First-principles data

| crystal | system | functional | remark | result |
|---|---|---|---|---|
| the reaction CCHC(C)O* → CCHCC* + O* on Ru(10-11) | - | harmonic transition-state theory on optB88-vdW//rev-vdW-DF2 | the same calculation in rev-vdW-DF2 missed its lab check on barriers | log10 of the forward rate constant in s⁻¹ (200 °C) 0.8; log10 of the forward rate constant in s⁻¹ (300 °C) 2.9; log10 of the forward rate constant in s⁻¹ (400 °C) 4.4; log10 of the backward rate constant in s⁻¹ (300 °C, per site at unit coverages) -1.2 |
| reaction SiBr2CH3* → CH3* + SiBr2* on Si/Ti-terminated C54-TiSi2(131) (axes a < b < c) | - | harmonic transition-state theory on optB88-vdW//rev-vdW-DF2 | the same calculation in rev-vdW-DF2 missed its lab check on barriers; only an estimate, as no saddle converged; a reactant or product has no intact minimum | log10 of the forward rate constant in s⁻¹ (200 °C) -1.8; log10 of the forward rate constant in s⁻¹ (300 °C) 0.9; log10 of the forward rate constant in s⁻¹ (400 °C) 2.7 |
| the reaction Rh(C2H4)2(Cp)* → Rh(C2H4)(Cp)* + C2H4* on Rh(111) precovered with 5.1 H per nm² | 1.57 nm² cell | harmonic transition-state theory on RPBE//rev-vdW-DF2 | a lower path, on which other bonds change too, may exist; only an estimate, as no saddle converged; may be too fast, as any rise to the separated fragments isn't counted; the reactant is unbound in this method, so this means little | log10 of the forward rate constant in s⁻¹ (200 °C) 6.0; log10 of the forward rate constant in s⁻¹ (300 °C) 7.6; log10 of the forward rate constant in s⁻¹ (400 °C) 8.8 |
| H₂O(ads) → OH(ads) + H(ads) on Ir(111) at an O precoverage of 9.7 nm⁻² | surface cell area 1.03 nm² | harmonic transition-state theory on rev-vdW-DF2 | this method missed its lab check on clean surfaces' barriers; the layer rearranges into a higher form than its reference, and a lower one may exist; the search may have missed a lower arrangement of the layer | log10 of the forward rate constant in s⁻¹ (200 °C) 0.7; log10 of the forward rate constant in s⁻¹ (300 °C) 2.7; log10 of the forward rate constant in s⁻¹ (400 °C) 4.1; log10 of the backward rate constant in s⁻¹ (300 °C, per site at unit coverages) 10.3; log10 of the reaction probability per collision from the gas (300 °C, if the layer doesn't block it) -10.9 |
| MoH₂* + H* -> MoH* + H₂* on Mo (110) | - | harmonic transition-state theory on r²SCAN+rVV10//rev-vdW-DF2 | the same calculation in rev-vdW-DF2 missed its lab check on barriers; only an estimate, as no saddle converged | log10 of the forward rate constant in s⁻¹ (200 °C, per site at unit coverages) 0.4; log10 of the forward rate constant in s⁻¹ (300 °C, per site at unit coverages) 2.8; log10 of the forward rate constant in s⁻¹ (400 °C, per site at unit coverages) 4.5; log10 of the backward rate constant in s⁻¹ (300 °C, per site at unit coverages) 11.4 |
| Al(C₂H₅)₃Cl* + RuCl(CO)₃* → Al(C₂H₅)₂Cl* + Ru(C₂H₅)Cl(CO)₃* on RuAl(100) (Al termination) | - | harmonic transition-state theory on optB88-vdW//rev-vdW-DF2 | the same calculation in rev-vdW-DF2 missed its lab check on barriers; a pose with a barely broken bond is lower; the barrier may be too low, as DFT didn't follow the whole path; the barrier may be far too high, as the path may not begin at the reactant's lowest pose; an earlier saddle may be higher | log10 of the forward rate constant in s⁻¹ (200 °C, per site at unit coverages) -9.5; log10 of the forward rate constant in s⁻¹ (300 °C, per site at unit coverages) -5.4; log10 of the forward rate constant in s⁻¹ (400 °C, per site at unit coverages) -2.6 |
| CCCCC(ads) → CCC(ads) + C2(ads) on mixed-terminated (Al/Ni) NiAl(110) | - | harmonic transition-state theory on optB88-vdW//rev-vdW-DF2 | the same calculation in rev-vdW-DF2 missed its lab check on barriers | log10 of the forward rate constant in s⁻¹ (200 °C) -0.2; log10 of the forward rate constant in s⁻¹ (300 °C) 2.0; log10 of the forward rate constant in s⁻¹ (400 °C) 3.5; log10 of the backward rate constant in s⁻¹ (300 °C, per site at unit coverages) 3.2 |
| reaction SiO* → O* + Si* on Si-terminated hexagonal MoSi2(10-11) | - | harmonic transition-state theory on RPBE//rev-vdW-DF2 | - | log10 of the forward rate constant in s⁻¹ (200 °C) 8.3; log10 of the forward rate constant in s⁻¹ (300 °C) 9.0; log10 of the forward rate constant in s⁻¹ (400 °C) 9.6; log10 of the backward rate constant in s⁻¹ (300 °C, per site at unit coverages) 5.3; log10 of the reaction probability per collision from the gas (300 °C) 0.0 |
| the reaction (CH3)2NNH2* → CH3N(CH3)NH* + H* on N-terminated ε-TaN(10-11) | - | harmonic transition-state theory on rev-vdW-DF2 | this method missed its lab check on barriers | log10 of the forward rate constant in s⁻¹ (200 °C) 9.9; log10 of the forward rate constant in s⁻¹ (300 °C) 10.5; log10 of the forward rate constant in s⁻¹ (400 °C) 10.8; log10 of the backward rate constant in s⁻¹ (300 °C, per site at unit coverages) -2.8; log10 of the reaction probability per collision from the gas (300 °C) 0.0 |
| surface reaction cyclo[CH(SiI₂)CHCHCHCH](ads) → Cp(ads) + SiI₂(ads) on Si-terminated IrSi(011) in the b < a < c setting | - | harmonic transition-state theory on r²SCAN+rVV10//rev-vdW-DF2 | the same calculation in rev-vdW-DF2 missed its lab check on barriers | log10 of the forward rate constant in s⁻¹ (200 °C) 6.6; log10 of the forward rate constant in s⁻¹ (300 °C) 7.8; log10 of the forward rate constant in s⁻¹ (400 °C) 8.6; log10 of the backward rate constant in s⁻¹ (300 °C, per site at unit coverages) 9.7 |
| reaction Co(iPr-dad)2* → Co(CH3CH(CH3)NCHCNCH(CH3)CH3)(iPr-dad)* + H* on Si-terminated CoSi2(111) | iPr-dad: 1,4-diisopropyl-1,4-diazabutadiene | harmonic transition-state theory on optB88-vdW//rev-vdW-DF2 | the same calculation in rev-vdW-DF2 missed its lab check on barriers | log10 of the forward rate constant in s⁻¹ (200 °C) 4.6; log10 of the forward rate constant in s⁻¹ (300 °C) 6.1; log10 of the forward rate constant in s⁻¹ (400 °C) 7.1; log10 of the reaction probability per collision from the gas (300 °C) -0.3 |
| BBB* → B2* + B* on the Al-terminated Al₃Ta(110) surface | - | harmonic transition-state theory on r²SCAN+rVV10//rev-vdW-DF2 | the same calculation in rev-vdW-DF2 missed its lab check on barriers | log10 of the forward rate constant in s⁻¹ (200 °C) -5.7; log10 of the forward rate constant in s⁻¹ (300 °C) -2.4; log10 of the forward rate constant in s⁻¹ (400 °C) -0.1; log10 of the backward rate constant in s⁻¹ (300 °C, per site at unit coverages) 6.0 |